Computed values

## wurtzite AlN, Li_Al defect, charge -1, spin 1/2, about C3v symmetry, nucleus: N with 3 Al at 1.82 to 1.85 Å and 1 Li at 1.95 Å, 3.34 Å from the atom with the most spin, mean of 3 alike
r²SCAN on HSE06 geometries results
Voronoi spin population of the atom: 0.047 electrons

## ordered Hf0.5Zr0.5O2 [Pc], Zn_Hf defect, polar orthorhombic phase, Hf and Zr in alternate (001) planes, charge -1, spin 1/2, about C1 symmetry, nucleus: Hf with 7 O at 2.02 to 2.26 Å, 2.26 Å from the atom with the most spin
r²SCAN on HSE06 geometries results
remark: this charge is never the stable one
Voronoi spin population of the atom: -0.012 electrons

## zinc-blende InP [F-43m], N on P's site next to O on P's site, charge 0, spin 1/2, about Cs symmetry, nucleus: In with 1 N at 2.23 Å and 3 P at 2.58 to 2.59 Å, 3.72 Å from the atom with the most spin
DD-PBE0 on HSE06 geometries results
Voronoi spin population of the atom: 0.018 electrons

## diamond-cubic Ge, Zn_i defect, at the measured lattice, charge +1, spin 1/2, about Td symmetry, nucleus: Ge with 4 Ge at 2.44 to 2.45 Å, 4.71 Å from the atom with the most spin, mean of 12 alike
PBEsol on HSE06 geometries results
remark: probably depends on the cell's size
Voronoi spin population of the atom: 0.007 electrons

## α-quartz SiO2 [P3221], Ir on Si's site, charge -1, spin 1, about C2 symmetry, nucleus: Si with 4 O at 1.60 to 1.63 Å, 3.03 Å from the atom with the most spin, mean of 2 alike
PBEsol on HSE06 geometries results
Voronoi spin population of the atom: 0.005 electrons

## diamond cubic Si [Fd-3m], Au_Si-Ge_Si complex, charge 0, spin 3/2, about C3v symmetry, nucleus: Si with 4 Si at 2.34 to 2.36 Å, 3.87 Å from the atom with the most spin, mean of 6 alike
r²SCAN on HSE06 geometries results
remark: the ground state is unsure
Voronoi spin population of the atom: 0.038 electrons

## 4H-SiC, Si antisite on the C site adjacent to a vanadium dopant on a Si site, 4H polytype, charge 0, spin 1/2, on the quasi-cubic site of C and the quasi-cubic site of Si, about C1 symmetry, nucleus: Si with 3 C at 1.88 to 1.89 Å and 1 Si at 2.19 Å, 3.77 Å from the atom with the most spin
DD-PBE0 on HSE06 geometries results
Voronoi spin population of the atom: 0.009 electrons

## rutile SnO2 [P42/mnm], In on Sn's site, charge 0, spin 1/2, about Cs symmetry, nucleus: Sn with 6 O at 2.01 to 2.17 Å, 2.17 Å from the atom with the most spin
hybrid DFT (HSE06) results
Voronoi spin population of the atom: -0.006 electrons
s-projected spin magnetization within the atom's PAW sphere: -0.003 electrons
PAW-sphere p spin population of the atom: -0.006 electrons
d-orbital spin population in the atom's PAW sphere: -0.003 electrons
f-projected spin magnetization within the atom's PAW sphere: 0.001 electrons

## θ-Al2O3, F_O-H_i complex, charge +1, spin 1/2, on the O site with 3 Al at a mean 1.83 Å, about C1 symmetry, nucleus: F with 3 Al at 1.86 to 2.13 Å, part of the defect, 2.19 Å from the atom with the most spin
PBEsol on HSE06 geometries results
remark: this charge is never the stable one
Voronoi spin population of the atom: 0.032 electrons

## monoclinic HfO2 [P21/c], Ca on Hf's site next to interstitial Cu, charge 0, spin 1/2, about C1 symmetry, nucleus: Hf with 7 O at 2.00 to 2.27 Å, 3.74 Å from the atom with the most spin
r²SCAN on HSE06 geometries results
Voronoi spin population of the atom: 0.003 electrons

## zinc-blende GaAs [F-43m], Si on Ga's site next to a vacancy of As, charge +1, spin 1/2, about Cs symmetry, nucleus: Si with 3 As at 2.39 Å, part of the defect and with the most spin
DD-PBE0 on HSE06 geometries results
remark: this charge is never the stable one
Voronoi spin population of the atom: 0.392 electrons

## zinc-blende SiGe [F-43m], Co on Si's site, an ordered alloy, charge 0, spin 1/2, about C3v symmetry, nucleus: Si with 4 Ge at 2.39 to 2.41 Å, 3.97 Å from the atom with the most spin, mean of 3 alike
PBEsol on HSE06 geometries results
remark: another electronic state than HSE06's; may be spin-contaminated
Voronoi spin population of the atom: 0.025 electrons

## rock-salt MgO, Ti_Mg-V_Mg complex, charge -2, spin 1, about C2v symmetry, nucleus: Ti with 6 O at 2.09 to 2.21 Å, part of the defect and with the most spin
PBEsol on HSE06 geometries results
Voronoi spin population of the atom: 1.563 electrons

## hexagonal La2O3 [P-3m1], Si on La's site next to interstitial O, charge +2, spin 1/2, about Cs symmetry, nucleus: Si with 4 O at 1.65 to 1.68 Å, part of the defect, 2.96 Å from the atom with the most spin
hybrid DFT (HSE06) results
Voronoi spin population of the atom: -0.001 electrons
PAW-sphere p spin population of the atom: -0.001 electrons

## HfSiO4 [I41/amd], F_O-Ti_Hf complex, charge -1, spin 1, about Cs symmetry, nucleus: Si with 4 O at 1.61 to 1.64 Å, 3.61 Å from the atom with the most spin
r²SCAN on HSE06 geometries results
Voronoi spin population of the atom: 0.003 electrons

## wurtzite ZnO [P63mc], Ag on Zn's site next to Si on Zn's site, charge +2, spin 1/2, about C1 symmetry, nucleus: Si with 4 O at 1.63 to 1.67 Å, part of the defect, 3.59 Å from the atom with the most spin
DD-PBE0 on HSE06 geometries results
Voronoi spin population of the atom: 0.000 electrons

## C [Fd-3m], S on C's site next to a vacancy of C, charge -1, spin 1/2, about D3d symmetry, nucleus: C with 4 C at 1.52 to 1.55 Å, 2.67 Å from the atom with the most spin, mean of 12 alike
r²SCAN on HSE06 geometries results
Voronoi spin population of the atom: -0.001 electrons

## rutile GeO2, Pt_Ge defect, charge +1, spin 1/2, about D2h symmetry, nucleus: Ge with 6 O at 1.85 to 1.92 Å, 2.94 Å from the atom with the most spin, mean of 2 alike
DD-PBE0 on HSE06 geometries results
Voronoi spin population of the atom: -0.001 electrons

## c-In2O3, Hf_In-V_In complex, charge -1, spin 1/2, on the In site with 6 O at a mean 2.18 Å and the In site with 6 O at a mean 2.19 Å, about C1 symmetry, nucleus: Hf with 6 O at 1.97 to 2.24 Å, part of the defect, 5.39 Å from the atom with the most spin
PBEsol on HSE06 geometries results
remark: this charge is never the stable one
Voronoi spin population of the atom: 0.000 electrons

## zinc-blende GaP, Te_P-H_i complex, charge +1, spin 1/2, about Cs symmetry, nucleus: P with 4 Ga at 2.36 Å, 2.36 Å from the atom with the most spin
r²SCAN on HSE06 geometries results
remark: this charge is never the stable one
Voronoi spin population of the atom: 0.041 electrons

## β-Ga2O3 [C2/m], S on O's site, charge +1, spin 1/2, on the O site with 3 Ga at a mean 1.91 Å, about C1 symmetry, nucleus: Ga with 5 O at 1.92 to 2.12 Å and 1 S at 2.32 Å, 2.32 Å from the atom with the most spin
PBEsol on HSE06 geometries results
remark: this charge is never the stable one
Voronoi spin population of the atom: 0.000 electrons

## rutile TiO2 [P42/mnm], Ni on Ti's site, charge -2, spin 1, about D2h symmetry, nucleus: Ti with 6 O at 1.87 to 2.00 Å, 3.54 Å from the atom with the most spin, mean of 4 alike
DD-PBE0 on HSE06 geometries results
Voronoi spin population of the atom: 0.011 electrons

## monoclinic ZrO2 [P21/c], La_Zr-Ta_Zr complex, charge -1, spin 1/2, about C1 symmetry, nucleus: Zr with 7 O at 2.02 to 2.29 Å, 3.96 Å from the atom with the most spin
DD-PBE0 on HSE06 geometries results
Voronoi spin population of the atom: 0.026 electrons

## beta-Si3N4, Al_Si-Si_N complex, charge +1, spin 1/2, on the N site with 3 Si at a mean 1.73 Å, about C1 symmetry, nucleus: Si with 3 N at 1.71 to 1.73 Å and 1 Si at 2.21 Å, 2.21 Å from the atom with the most spin
PBEsol on HSE06 geometries results
remark: this charge is never the stable one
Voronoi spin population of the atom: 0.032 electrons

## Si2N2O [Cmc21], C on N's site next to N on O's site, charge -1, spin 1/2, about C1 symmetry, nucleus: Si with 3 N at 1.62 to 1.76 Å and 1 C at 1.82 Å, 1.82 Å from the atom with the most spin
PBEsol on HSE06 geometries results
Voronoi spin population of the atom: 0.001 electrons

## InGaZnO4 [P2/m], W_In defect, Ga and Zn ordered in rows, charge +2, spin 1/2, on the In site with 6 O at a mean 2.19 Å, about Ci symmetry, nucleus: W with 6 O at 1.92 to 2.04 Å, part of the defect and with the most spin
hybrid DFT (HSE06) results
remark: sensitive to the k-mesh
Voronoi spin population of the atom: 0.763 electrons
s-projected spin magnetization within the atom's PAW sphere: 0.065 electrons
PAW-sphere p spin population of the atom: 0.002 electrons
d-orbital spin population in the atom's PAW sphere: 0.735 electrons
f-projected spin magnetization within the atom's PAW sphere: 0.001 electrons